Computed values

1. zinc-blende HgSe (F-43m): PET-OMat-S (machine-learned potential) formation energy per atom -0.19 eV per atom [expt.: formation enthalpy -10.4 kcal/mol (298 K)]
2. ZrIrP (P31m, trigonal), Ru_Ir center, 1 of 9 replaced: HLE17 electronic DOS in a window of about ±0.4 eV centered on the Fermi energy 0.555 states/eV per atom
3. Pd2Au2Ag3 (110) (C2/m, monoclinic), 3.7 Å thick layer: SCAN+rVV10 (remark: doubtful: it includes the strain energy of another functional's geometry) surface formation energy 1.67 J m-2
4. Ag2GeS3 (100) (Imm2, orthorhombic), 5.7 Å thick layer: HSE06 average distance from each atom to its closest neighbor 2.277 Å, extent of the slab's atomic coordinates along the surface normal 4.514 Å, minimum interatomic distance 2.107 Å
5. Ca6S5 (010) (C2/m, monoclinic), 11.9 Å thick layer: r²SCAN electron affinity (EA) 2.23 eV
6. BaAl2Ti2O8 (P-3, trigonal), Zn_Al center, 1 of 4 replaced: r2SCAN+rVV10 net spin magnetization integrated over the cell 1 μ_B, maximum site-projected spin moment 0.182 μ_B
7. Ti2W (P-3m1, trigonal), Nb_Ti center, 1 of 36 replaced: TM electronic DOS in a window of about ±0.4 eV centered on the Fermi energy 1.384 states/eV per atom
8. Ta3V2N5 (P-6m2), neutral N vacancy (site 3 of 3), 40-atom cell: HISS electronic DOS in a window of about ±0.4 eV centered on the Fermi energy 0.134 states/eV per atom
9. MnFe3Co (Imm2), (100) surface, 3.6 Å film: r²SCAN (remark: doubtful: it includes the strain energy of another functional's geometry) surface formation energy 1.78 J m-2
10. 6R-tantalum disulphide: HSE06 electronic DOS in a window of about ±0.4 eV centered on the Fermi energy 0.429 states/eV per atom
11. CaTiO3 (Imma), Se substituting for O (4-fold site), 1 in 24: PBE0 theoretical largest energy gap near the Fermi level 3.665 eV, theoretical electronic gap between occupied and empty levels 3.665 eV [expt.: undoped CaTiO3 (Pnma): band gap 3.4 eV]
12. SrMgZn3O5 (Cm, monoclinic): rigid-ion Morse (force field) shear modulus (VRH average) 65.81 GPa, Young's modulus (Voigt–Reuss–Hill average) 163.7 GPa, highest Gamma-point phonon wavenumber of the calculated cell 712.7 cm^-1, Poisson's ratio from the Hill-averaged bulk and shear moduli 0.243, longitudinal acoustic velocity (polycrystalline average) 5.787 km s⁻¹, polycrystalline transverse sound velocity 3.370 km s⁻¹
13. Rb3K2CuSb2 (R-3m), Ra substituting for Rb (next to 3 Cu, 4 K, 4 Rb and 3 Sb), 1 in 12: HSE06 theoretical largest energy gap near the Fermi level 1.211 eV, theoretical electronic gap between occupied and empty levels 0.000 eV
14. Rb3NaMo2O8 (P-3m1), Ta substituting for Mo, 1 in 6: r²SCAN length of lattice vector a 6.140 Å, lattice parameter c 7.916 Å, mean dopant-site bond length (CN = 4) 1.851 Å, change in cell volume per atom 0.779 %
15. Hf2Zr2Ti3N7 (R3m, rhombohedral), Pb_Ti center (site 3 of 3), 11.1% Pb-doped: SG4 electronic DOS in a window of about ±0.4 eV centered on the Fermi energy 0.349 states/eV per atom
16. K3Ag3As2 (R-3m, rhombohedral): PET-OMat-S (machine-learned potential) formation energy per atom -0.36 eV per atom